Relaxed structures from a DFT study of these cases:
- an N vacancy with added H near the interface of SiO2 on the polar faces of Al0.25Ga0.75N
- an N vacancy near the interface of SiO2 on the polar faces of Al0.25Ga0.75N

They can include metastable forms and reference structures, such as a clean host or a free molecule. Learned potentials proposed many of the starting structures, and made any amorphous part.

A periodic cell (Al20Ga59H7N74O73Si33, charge +4), relaxed in HSE06:
266
Lattice="11.4786 0 0 -0.4415 11.4701 0 0.8757 -0.6175 24.9292" pbc="T T T"
N 8.481 7.16 0.481
N 2.293 8.805 0.465
N 4.605 11.041 0.611
N 9.39 4.132 0.705
N 3.284 5.685 0.734
N 0.154 6.416 0.724
N 5.406 7.902 0.704
N 6.227 4.864 0.768
N 1.873 0.389 0.892
N 7.207 1.875 0.903
N 1.023 3.363 0.871
N 10.741 9.533 0.858
N 7.758 10.293 0.869
N 10.354 1.112 0.965
N 4.122 2.662 0.986
Ga 8.015 5.386 1.236
Ga 10.28 7.681 1.22
Ga 4.081 9.272 1.208
Ga 3.732 0.817 1.325
Ga 11.144 4.668 1.337
Ga 1.913 6.999 1.265
Ga 7.203 8.48 1.298
Al 1.041 10.033 1.267
Ga 6.772 0.054 1.359
Ga 8.994 2.37 1.416
Ga 2.775 3.944 1.427
Al 5.005 6.142 1.379
Al 9.47 10.825 1.43
Al 0.579 1.626 1.467
Ga 5.896 3.144 1.514
N 8.018 5.41 3.249
N 10.258 7.675 3.219
N 4.094 9.188 3.243
N 1.086 9.938 3.208
N 6.756 0.046 3.336
N 3.714 0.814 3.322
N 0.611 1.606 3.345
N 11.157 4.646 3.3
N 4.99 6.175 3.299
N 1.96 6.964 3.276
N 7.145 8.442 3.265
N 9.426 10.751 3.321
N 8.951 2.366 3.38
N 5.891 3.164 3.445
N 2.793 3.955 3.381
Al 5.411 7.944 3.846
Ga 10.764 9.453 3.835
Ga 1.931 0.28 3.85
Ga 10.304 1.08 3.906
Ga 4.102 2.619 3.939
Ga 1.019 3.4 3.941
Ga 9.375 4.176 3.906
Al 6.308 4.935 3.915
Al 3.248 5.701 3.908
Ga 0.15 6.437 3.853
Ga 8.497 7.177 3.872
Al 2.368 8.71 3.862
Ga 7.645 10.226 3.895
Ga 4.557 10.973 3.91
Ga 7.188 1.831 3.968
N 1.917 0.282 5.822
N 6.313 4.916 5.84
N 3.22 5.685 5.847
N 8.5 7.187 5.849
N 5.405 7.967 5.782
N 2.387 8.673 5.813
N 10.751 9.453 5.811
N 10.295 1.054 5.872
N 7.164 1.785 5.944
N 4.091 2.602 5.918
N 0.988 3.392 5.904
N 9.426 4.166 5.874
N 0.166 6.39 5.859
N 7.603 10.249 5.896
N 4.578 10.953 5.941
Ga 3.661 0.799 6.431
Ga 0.597 1.565 6.421
Ga 8.969 2.358 6.408
Al 11.162 4.638 6.433
Al 1.903 6.917 6.389
Ga 10.281 7.676 6.417
Al 4.12 9.174 6.405
Ga 1.037 9.967 6.4
Ga 9.413 10.72 6.409
Al 6.759 0.027 6.455
Ga 5.867 3.14 6.473
Ga 2.765 3.894 6.469
Ga 8.073 5.408 6.5
Ga 5.002 6.194 6.47
Ga 7.162 8.44 6.465
N 11.156 4.581 8.35
N 1.911 6.878 8.322
N 0.627 1.507 8.39
N 8.959 2.337 8.35
N 10.248 7.682 8.384
N 4.159 9.142 8.368
N 1.051 10.011 8.38
N 9.409 10.696 8.398
N 6.743 0.027 8.46
N 3.638 0.815 8.453
N 5.83 3.165 8.488
N 2.802 3.826 8.505
N 8.028 5.374 8.485
N 5.05 6.194 8.508
N 7.119 8.402 8.475
Ga 4.497 10.957 8.779
Ga 10.288 1.056 8.883
Ga 7.208 1.879 8.93
Ga 0.092 6.384 8.894
Ga 2.348 8.68 8.864
Al 1.905 0.278 9.002
Al 4.119 2.559 8.988
Ga 0.972 3.296 8.99
Ga 9.392 4.095 9.025
Ga 3.274 5.647 8.964
Ga 10.772 9.437 8.977
Ga 7.654 10.162 8.957
Al 6.313 4.909 9.11
Ga 8.501 7.163 9.099
Al 5.42 7.941 9.152
N 10.265 1.074 10.796
N 0.132 6.392 10.821
N 2.346 8.594 10.806
N 1.892 0.26 10.923
N 7.227 1.821 10.929
N 4.102 2.545 10.931
N 9.412 3.988 10.973
N 10.795 9.471 10.985
N 7.653 10.205 11.015
N 0.972 3.194 11.058
N 6.317 4.886 11.088
N 3.202 5.645 11.054
Al 1.841 6.869 11.142
N 8.515 7.178 11.066
O 4.512 10.901 11.102
Ga 6.766 0.03 11.165
Ga 2.732 3.825 11.239
N 5.345 8.035 11.182
Ga 9.47 10.77 11.305
Ga 5.863 3.067 11.489
Ga 11.171 4.611 11.529
Ga 1.123 9.927 11.49
Al 0.479 1.384 11.559
Al 9.006 2.236 11.559
Ga 8.17 5.34 11.678
Ga 10.33 7.659 11.692
Al 3.893 9.2 11.673
Ga 3.527 0.866 11.756
Ga 4.991 6.166 11.822
Ga 7.22 8.438 11.791
O 2.678 9.615 13.046
O 11.473 0.663 13.098
O 9.026 1.688 13.238
O 11.408 5.188 13.23
H 10.602 7.856 13.192
H 3.549 0.837 13.282
O 5.875 2.091 13.263
H 6.836 1.951 13.4
O 8.72 5.211 13.396
O 5.045 6.049 13.634
O 7.545 8.746 13.597
Si 10.173 0.857 14.068
Si 10.121 5.311 14.18
O 9.091 10.812 14.348
O 3.533 7.849 14.692
Si 3.015 9.359 14.665
Si 7.955 9.723 14.776
O 4.226 10.409 14.84
Si 5.346 2.48 14.86
O 3.796 2.878 14.919
O 6.365 3.707 15.001
Si 4.209 6.407 14.972
O 2.975 5.332 15.087
O 10.076 6.708 15.071
O 10.273 4.138 15.257
O 10.676 1.563 15.417
O 6.725 10.472 15.467
O 1.248 3.264 15.631
O 5.722 1.178 15.702
Si 2.742 3.867 15.744
O 1.862 9.539 15.764
O 7.76 5.816 15.901
Si 5.265 11.032 15.901
Si 11.153 3.016 15.983
O 8.642 8.726 16.099
Si 7.213 4.293 16.238
Si 8.929 6.916 16.151
O 5.061 6.523 16.367
O 8.282 3.189 16.689
O 10.981 9.821 16.663
Si 1.028 9.461 17.168
O 3.153 3.945 17.274
Si 9.529 9.723 17.325
O 6.13 4.397 17.422
O 4.806 10.607 17.359
O 9.087 -0.418 17.539
O 10.738 3.095 17.553
O 9.366 6.759 17.668
Si 5.6 5.88 17.795
O 1.047 8.005 17.897
Si 9.181 3.157 18.054
O 1.551 10.598 18.198
O 6.905 6.55 18.523
Si 3.139 4.679 18.721
O 4.381 5.726 18.812
O 9.693 9.086 18.775
Si 5.368 -0.398 18.927
Si 8.473 0.27 18.946
O 8.828 1.839 18.901
O 8.771 4.507 18.855
O 1.812 5.593 18.879
Si 8.449 6.099 18.869
O 6.912 0.016 19.058
O 4.504 0.956 19.115
Si 1.392 7.12 19.252
Si 1.727 -0.336 19.732
O 3.356 3.459 19.729
O 4.472 9.789 19.811
O 2.645 7.847 19.95
O 2.121 1.205 19.972
O 11.203 10.918 20.022
Si 3.589 1.904 20.086
Si 9.919 9.973 20.147
O 9.124 -0.474 20.223
O 11.588 6.984 20.248
O 8.925 6.695 20.263
Si 3.279 9.128 20.712
O 2.128 10.264 20.79
Si 10.218 7.245 21.069
O 10.058 8.849 21.269
O 4.344 1.952 21.503
O 5.78 -0.22 22.09
O 3.629 8.655 22.224
O 10.101 6.527 22.537
Si 5.226 1.187 22.607
O 5.367 4.22 23.223
O 6.112 8.639 23.201
O 11.453 4.295 23.3
O 1.569 7.288 23.253
O 6.413 1.948 23.409
O 10.19 1.913 23.402
O 8.778 4.125 23.412
O 2.755 4.669 23.36
O 7.384 6.258 23.394
O 1.531 0.848 23.541
Ga 6.003 10.384 23.521
O 8.188 -0.566 23.604
O 4.647 6.614 23.568
O 8.71 8.329 23.564
Si 2.715 8.351 23.552
O 4.108 0.659 23.736
Ga 7.014 3.718 23.733
Ga 1.201 5.55 23.687
Si 8.942 6.742 23.663
O 2.028 9.837 23.706
O 10.321 10.336 23.681
Si 10.2 3.457 23.809
Si 6.131 7.225 23.848
Ga 11.262 0.584 23.903
Si 4.201 5.065 23.852
Si 8.842 9.844 24.027
Si 2.713 -0.075 24.055
H 8.043 1.229 24.808
H 1.93 2.72 24.776
H 11.56 9.017 24.767
H 5.104 2.076 24.902

A periodic cell (Al20Ga59H7N74O73Si33, charge +3, net moment 1 μB), relaxed in HSE06:
266
Lattice="11.4786 0 0 -0.4415 11.4701 0 0.8757 -0.6175 24.9292" pbc="T T T"
N 8.482 7.159 0.476
N 2.291 8.804 0.457
N 4.604 11.039 0.6
N 9.391 4.131 0.696
N 3.285 5.683 0.729
N 0.154 6.414 0.719
N 5.407 7.9 0.695
N 6.228 4.862 0.76
N 1.871 0.385 0.883
N 7.208 1.873 0.891
N 1.023 3.36 0.868
N 10.742 9.532 0.851
N 7.759 10.292 0.857
N 10.354 1.11 0.955
N 4.122 2.66 0.975
Ga 8.016 5.384 1.238
Ga 10.281 7.679 1.222
Ga 4.081 9.269 1.208
Ga 3.731 0.816 1.324
Ga 11.144 4.665 1.339
Ga 1.914 6.998 1.266
Ga 7.202 8.48 1.298
Al 1.042 10.03 1.271
Ga 6.772 0.053 1.356
Ga 8.994 2.367 1.414
Ga 2.777 3.94 1.428
Al 5.006 6.14 1.379
Al 9.469 10.823 1.428
Al 0.579 1.622 1.468
Ga 5.895 3.14 1.51
N 8.018 5.404 3.245
N 10.258 7.671 3.215
N 4.093 9.181 3.228
N 1.087 9.934 3.205
N 6.755 0.042 3.319
N 3.713 0.811 3.307
N 0.61 1.6 3.341
N 11.156 4.64 3.296
N 4.991 6.17 3.294
N 1.96 6.958 3.27
N 7.145 8.438 3.256
N 9.426 10.747 3.312
N 8.952 2.361 3.369
N 5.891 3.159 3.434
N 2.795 3.948 3.376
Al 5.41 7.941 3.85
Ga 10.762 9.451 3.839
Ga 1.935 0.277 3.857
Ga 10.302 1.074 3.912
Ga 4.106 2.61 3.947
Ga 1.02 3.394 3.942
Ga 9.375 4.167 3.911
Al 6.308 4.927 3.919
Al 3.249 5.694 3.909
Ga 0.149 6.431 3.856
Ga 8.494 7.173 3.875
Al 2.371 8.705 3.865
Ga 7.643 10.224 3.897
Ga 4.556 10.968 3.909
Ga 7.188 1.825 3.967
N 1.922 0.276 5.819
N 6.313 4.904 5.838
N 3.221 5.676 5.84
N 8.498 7.181 5.844
N 5.404 7.963 5.779
N 2.39 8.665 5.809
N 10.747 9.448 5.808
N 10.293 1.048 5.869
N 7.164 1.775 5.924
N 4.096 2.588 5.917
N 0.99 3.385 5.898
N 9.424 4.154 5.874
N 0.167 6.381 5.853
N 7.6 10.244 5.877
N 4.575 10.943 5.901
Ga 0.598 1.555 6.422
Ga 8.957 2.343 6.425
Al 11.161 4.626 6.436
Al 1.906 6.909 6.389
Ga 10.279 7.668 6.415
Al 4.126 9.181 6.421
Ga 1.039 9.96 6.398
Ga 9.402 10.715 6.42
Al 6.745 0.016 6.463
Ga 3.676 0.776 6.454
Ga 5.877 3.121 6.491
Ga 2.77 3.882 6.47
Ga 8.072 5.401 6.503
Ga 5.004 6.189 6.471
Ga 7.161 8.443 6.475
N 11.154 4.568 8.346
N 1.911 6.865 8.315
N 6.726 0.013 8.396
N 3.645 0.797 8.448
N 0.627 1.5 8.383
N 8.945 2.318 8.361
N 10.249 7.668 8.376
N 4.163 9.143 8.363
N 1.049 10.001 8.371
N 9.396 10.69 8.399
N 5.844 3.142 8.494
N 2.805 3.816 8.495
N 8.03 5.369 8.48
N 5.053 6.182 8.499
N 7.121 8.405 8.471
Ga 10.288 1.049 8.887
Ga 0.091 6.371 8.892
Ga 2.357 8.672 8.855
Ga 4.517 10.951 8.933
Al 1.91 0.271 8.993
Ga 7.199 1.805 8.991
Al 4.124 2.541 8.979
Ga 0.974 3.286 8.991
Ga 9.384 4.078 9.025
Ga 3.278 5.635 8.962
Ga 10.765 9.429 8.96
Ga 7.61 10.193 8.995
Al 6.316 4.893 9.106
Ga 8.495 7.164 9.097
Al 5.421 7.937 9.142
N 10.28 1.065 10.802
N 0.133 6.374 10.818
N 2.336 8.57 10.795
N 1.879 0.252 10.91
N 4.108 2.531 10.912
N 7.242 1.787 10.955
N 9.418 3.984 10.972
N 3.205 5.63 11.049
N 10.803 9.451 10.964
N 7.673 10.197 10.988
O 4.385 10.86 10.956
N 0.979 3.187 11.055
N 6.317 4.883 11.078
Al 1.841 6.851 11.133
N 8.518 7.165 11.062
Ga 2.747 3.803 11.232
N 5.349 8.025 11.168
Ga 9.47 10.747 11.249
Ga 1.123 9.916 11.448
Ga 5.881 3.047 11.455
Ga 11.174 4.599 11.527
Al 0.489 1.376 11.565
Al 9.005 2.228 11.552
Al 3.89 9.2 11.635
Ga 6.843 0.013 11.7
Ga 3.563 0.812 11.698
Ga 8.167 5.332 11.67
Ga 10.331 7.65 11.679
Ga 4.998 6.166 11.812
Ga 7.232 8.455 11.771
O 2.705 9.572 13.043
O 11.506 0.694 13.126
H 3.589 0.805 13.227
O 9.056 1.711 13.244
O 11.387 5.17 13.235
H 10.616 7.843 13.178
O 5.849 2.209 13.28
H 6.796 2.003 13.409
O 8.698 5.205 13.401
O 5.03 6.072 13.634
O 7.578 8.742 13.591
Si 10.193 0.874 14.072
Si 10.1 5.311 14.179
O 9.101 10.834 14.371
Si 3.019 9.364 14.664
O 3.554 7.866 14.776
Si 7.955 9.742 14.758
Si 5.322 2.514 14.874
O 3.764 2.877 14.942
O 4.199 10.44 14.861
Si 4.218 6.413 14.986
O 6.307 3.759 15.073
O 2.974 5.346 15.103
O 10.058 6.717 15.063
O 10.255 4.16 15.282
O 10.675 1.58 15.434
O 6.72 10.468 15.467
O 5.732 1.201 15.686
O 1.233 3.297 15.662
O 1.84 9.549 15.745
Si 2.732 3.886 15.759
O 7.756 5.826 15.932
Si 5.268 11.054 15.887
Si 11.139 3.034 15.996
O 8.639 8.741 16.105
Si 8.924 6.932 16.154
Si 7.202 4.309 16.284
O 5.077 6.498 16.385
O 8.272 3.193 16.707
O 10.971 9.845 16.675
Si 1.023 9.477 17.154
O 3.164 3.964 17.287
Si 9.514 9.739 17.323
O 4.83 10.638 17.359
O 6.16 4.41 17.505
O 9.078 -0.399 17.552
O 10.731 3.11 17.57
O 9.371 6.776 17.671
Si 5.607 5.894 17.827
O 1.04 8.021 17.891
Si 9.176 3.172 18.068
O 1.561 10.608 18.188
O 6.908 6.588 18.545
Si 3.142 4.698 18.73
O 4.38 5.749 18.839
O 9.676 9.099 18.776
Si 5.372 -0.377 18.924
O 8.827 1.858 18.925
O 8.771 4.529 18.864
O 1.812 5.61 18.878
Si 8.453 6.122 18.873
Si 8.473 0.288 18.96
O 6.912 0.039 19.088
O 4.503 0.976 19.108
Si 1.391 7.138 19.244
Si 1.731 -0.326 19.719
O 3.351 3.477 19.741
O 4.47 9.808 19.804
O 2.644 7.868 19.938
O 2.12 1.218 19.96
O 11.207 10.926 20.005
Si 3.587 1.917 20.083
Si 9.921 9.985 20.143
O 9.132 -0.457 20.235
O 11.592 6.998 20.247
O 8.931 6.713 20.268
Si 3.28 9.143 20.707
O 2.129 10.28 20.785
Si 10.225 7.259 21.072
O 10.071 8.864 21.268
O 4.343 1.953 21.5
O 5.776 -0.224 22.089
O 3.628 8.658 22.215
O 10.109 6.535 22.537
Si 5.225 1.185 22.603
O 5.368 4.22 23.218
O 1.572 7.286 23.243
O 6.113 8.636 23.19
O 11.453 4.298 23.291
O 6.415 1.948 23.397
O 10.197 1.915 23.388
O 8.778 4.121 23.399
O 2.757 4.67 23.353
O 7.388 6.259 23.386
O 1.531 0.846 23.528
Si 2.715 8.352 23.547
Ga 6 10.381 23.523
O 8.187 -0.569 23.589
O 4.649 6.612 23.559
O 8.711 8.331 23.552
O 4.104 0.661 23.729
Ga 7.015 3.717 23.732
Ga 1.203 5.549 23.688
Si 8.944 6.745 23.661
O 2.028 9.838 23.691
O 10.319 10.338 23.668
Si 10.202 3.458 23.803
Si 4.202 5.064 23.85
Si 6.133 7.224 23.843
Ga 11.263 0.584 23.901
Si 2.711 -0.076 24.049
Si 8.842 9.845 24.019
H 8.044 1.228 24.796
H 1.93 2.716 24.773
H 11.563 9.015 24.761
H 5.101 2.076 24.891

A periodic cell (Al20Ga59H7N74O73Si33, charge +2), relaxed in HSE06:
266
Lattice="11.4786 0 0 -0.4415 11.4701 0 0.8757 -0.6175 24.9292" pbc="T T T"
N 2.281 8.813 0.445
N 8.47 7.164 0.499
N 4.59 11.042 0.591
N 9.375 4.137 0.694
N 3.271 5.692 0.723
N 0.137 6.422 0.707
N 5.4 7.904 0.691
N 6.215 4.869 0.751
N 10.733 9.539 0.841
N 7.747 10.293 0.848
N 1.857 0.392 0.869
N 10.343 1.117 0.944
N 7.192 1.881 0.876
N 1.009 3.37 0.858
N 4.106 2.671 0.966
Ga 8.001 5.387 1.24
Ga 10.269 7.688 1.219
Ga 4.068 9.273 1.197
Ga 6.76 0.061 1.338
Ga 3.716 0.825 1.309
Ga 11.129 4.674 1.329
Ga 1.898 7.008 1.252
Ga 7.188 8.486 1.299
Al 1.031 10.039 1.262
Ga 8.979 2.373 1.399
Ga 2.761 3.951 1.422
Al 4.993 6.147 1.371
Al 9.458 10.831 1.412
Al 0.566 1.631 1.455
Ga 5.88 3.148 1.499
N 7.998 5.42 3.241
N 10.241 7.69 3.206
N 4.072 9.198 3.216
N 1.07 9.955 3.196
N 6.735 0.063 3.3
N 3.692 0.83 3.296
N 0.596 1.62 3.329
N 11.137 4.66 3.288
N 4.971 6.187 3.285
N 1.941 6.98 3.258
N 7.122 8.455 3.252
N 9.408 10.766 3.297
N 8.931 2.38 3.352
N 5.87 3.177 3.421
N 2.776 3.968 3.369
Ga 0.131 6.453 3.848
Al 5.387 7.959 3.843
Ga 10.745 9.471 3.827
Ga 1.916 0.297 3.856
Ga 10.283 1.097 3.893
Ga 4.086 2.629 3.94
Ga 1 3.414 3.936
Ga 9.355 4.183 3.904
Al 6.285 4.944 3.911
Al 3.227 5.716 3.901
Ga 8.476 7.192 3.865
Al 2.35 8.727 3.859
Ga 7.621 10.245 3.881
Ga 4.537 10.988 3.895
Ga 7.169 1.845 3.955
N 1.898 0.305 5.823
N 10.269 1.086 5.842
N 6.283 4.929 5.825
N 3.192 5.708 5.829
N 0.144 6.417 5.839
N 8.474 7.21 5.827
N 5.37 7.99 5.768
N 2.362 8.699 5.803
N 10.725 9.477 5.789
N 7.141 1.808 5.909
N 4.074 2.616 5.908
N 0.966 3.417 5.89
N 9.4 4.183 5.865
N 7.571 10.276 5.851
N 4.55 10.972 5.88
Al 6.718 0.049 6.447
Ga 0.564 1.589 6.418
Ga 8.934 2.37 6.425
Al 11.138 4.667 6.423
Al 1.88 6.943 6.388
Ga 10.253 7.701 6.407
Al 4.098 9.216 6.417
Ga 1.006 9.988 6.403
Ga 9.376 10.751 6.387
Ga 3.66 0.804 6.452
Ga 5.854 3.149 6.492
Ga 2.749 3.914 6.465
Ga 8.041 5.432 6.486
Ga 4.975 6.214 6.465
Ga 7.134 8.473 6.455
N 11.129 4.632 8.326
N 1.882 6.915 8.313
N 9.364 10.741 8.332
N 6.693 0.06 8.363
N 3.631 0.831 8.446
N 0.586 1.548 8.377
N 8.918 2.355 8.361
N 10.214 7.712 8.363
N 7.084 8.441 8.431
N 4.128 9.191 8.358
N 0.999 10.038 8.387
N 5.815 3.176 8.494
N 2.784 3.858 8.481
N 7.988 5.407 8.453
N 5.017 6.208 8.481
Ga 10.245 1.062 8.908
Ga 0.062 6.43 8.908
Ga 2.329 8.717 8.863
Al 1.886 0.325 8.954
Ga 7.17 1.833 9.001
Al 4.096 2.581 8.985
Ga 0.944 3.346 8.966
Ga 9.357 4.134 8.993
Ga 3.241 5.682 8.973
Ga 10.674 9.484 8.962
Ga 7.594 10.241 8.954
Ga 4.514 10.988 8.961
Al 6.284 4.929 9.108
Ga 8.456 7.202 9.07
Al 5.385 7.965 9.113
N 10.23 1.09 10.82
N 11.577 6.455 10.836
N 2.291 8.658 10.821
N 1.858 0.315 10.865
N 4.068 2.57 10.923
N 9.39 4.076 10.921
N 7.625 10.249 10.864
N 7.206 1.819 10.965
N 0.948 3.272 10.99
N 8.467 7.209 11.024
N 10.687 9.513 10.962
O 4.432 10.903 11.013
N 6.282 4.919 11.087
N 3.162 5.69 11.055
N 5.296 8.027 11.09
Ga 2.714 3.86 11.236
Al 1.804 6.926 11.189
Ga 1 9.985 11.258
Al 0.471 1.48 11.48
Al 8.981 2.338 11.497
Ga 5.848 3.081 11.468
Ga 11.139 4.664 11.526
Ga 9.363 10.803 11.462
Ga 7.156 8.51 11.639
Ga 3.539 0.836 11.701
Ga 8.142 5.393 11.678
Ga 10.254 7.702 11.703
Al 3.899 9.209 11.674
Ga 6.879 0.054 11.77
Ga 4.965 6.207 11.831
O 11.62 0.995 13.105
H 3.562 0.744 13.227
O 9.146 2.116 13.222
O 11.407 5.159 13.242
H 10.473 7.861 13.216
O 2.982 9.329 13.182
O 5.815 2.243 13.3
H 6.773 2.11 13.432
O 8.735 5.33 13.384
O 7.282 9.007 13.414
O 8.979 11.08 13.603
O 4.957 6.128 13.652
Si 7.336 10.561 13.803
Si 10.224 1.115 13.905
Si 10.12 5.287 14.209
O 3.754 3.058 14.819
Si 3.162 9.327 14.812
Si 5.29 2.618 14.888
O 4.177 10.565 14.997
O 6.415 3.735 15.093
Si 4.314 6.419 15.114
O 10.207 4.016 15.196
O 2.962 5.471 15.218
O 10.184 6.578 15.211
O 3.846 7.947 15.207
O 6.775 10.921 15.269
O 10.649 1.499 15.411
O 1.224 3.326 15.634
Si 2.709 3.958 15.746
O 5.537 1.359 15.827
O 1.852 9.482 15.756
Si 5.745 -0.249 15.924
Si 11.137 2.972 15.969
O 7.938 5.601 16.092
Si 7.315 4.127 16.374
O 5.273 6.271 16.43
Si 9.099 6.722 16.392
O 8.696 8.299 16.541
O 10.935 9.717 16.687
O 8.327 2.955 16.803
Si 0.991 9.401 17.146
O 3.204 3.899 17.259
Si 9.496 9.435 17.396
O 5.109 10.66 17.397
O 10.796 3.029 17.555
O 6.245 4.186 17.584
O 8.575 10.749 17.671
O 9.645 6.292 17.849
Si 5.765 5.7 17.893
O 1.079 7.957 17.92
Si 9.269 2.943 18.143
O 1.518 10.55 18.182
Si 3.216 4.632 18.705
O 7.08 6.325 18.653
O 1.902 5.558 18.855
O 4.488 5.633 18.858
O 9.892 8.919 18.877
Si 5.484 -0.416 18.978
Si 8.552 0.06 19.049
O 9.073 1.581 18.96
Si 8.611 5.812 19.01
O 4.539 0.892 19.119
O 8.812 4.196 19.072
O 6.98 0.044 19.306
Si 1.457 7.069 19.25
Si 1.75 -0.385 19.714
O 3.382 3.402 19.709
O 4.545 9.736 19.794
O 2.144 1.161 19.944
O 2.716 7.803 19.943
Si 3.613 1.85 20.061
O 11.255 10.868 20.124
Si 10.035 9.831 20.213
O 11.713 6.862 20.319
O 8.734 10.764 20.332
O 9.059 6.481 20.393
Si 3.339 9.094 20.688
O 2.202 10.237 20.753
Si 10.341 7.127 21.133
O 10.21 8.724 21.354
O 4.352 1.928 21.489
O 5.752 -0.248 22.1
O 3.65 8.639 22.223
Si 5.225 1.174 22.6
O 10.199 6.482 22.65
O 5.35 4.191 23.228
O 1.567 7.29 23.242
O 6.138 8.625 23.182
O 11.485 4.233 23.304
O 2.748 4.687 23.347
O 6.423 1.935 23.388
O 10.162 1.898 23.401
O 8.777 4.112 23.395
O 7.407 6.248 23.396
O 1.52 0.854 23.518
O 8.726 8.317 23.547
Si 2.707 8.36 23.532
Ga 5.996 10.365 23.518
O 8.179 -0.577 23.587
O 4.671 6.598 23.55
O 4.096 0.677 23.733
Ga 7.012 3.71 23.72
Ga 1.181 5.551 23.672
Si 8.965 6.735 23.682
O 2.026 9.848 23.668
O 10.314 10.334 23.668
Si 10.195 3.444 23.802
Si 4.196 5.063 23.844
Si 6.148 7.215 23.838
Ga 11.254 0.581 23.883
Si 2.703 -0.067 24.035
Si 8.836 9.836 24.007
H 8.027 1.239 24.781
H 1.913 2.732 24.763
H 11.553 9.018 24.75
H 5.077 2.091 24.882
